Q: What does r2SCAN give for a neutral N vacancy (next to 1 In, 3 Sc and 2 Y) in Y2Sc3InN6 (space group P2/m) (24-atom cell)?
A: The calculated largest eigenvalue gap in the neighborhood of the Fermi level is 0.627 eV and the calculated E_LUMO − E_HOMO is 0.000 eV.

Q: What does r2SCAN give for a neutral Zn vacancy (next to 4 Pd and 4 Zn) in HfPdZn2 (space group F-43m) (32-atom cell)?
A: The DOS within ~0.4 eV of E_F is 0.418 states/eV per atom.

Q: What does PBEsol give for v_Te× (site 2 of 4) in Pb6CdTe7 (space group I4/mmm, #139) (supercell size: 28 atoms)?
A: The calculated E_LUMO − E_HOMO is 0.000 eV.

Task: estimate the AM05 result for Ge_P (site 4 of 4) in In2GaBP4 (space group Pm, #6) (1 out of 16) (remark: doubtful: it includes the strain energy of another functional's geometry).
Answer: ΔE_sub 0.31 eV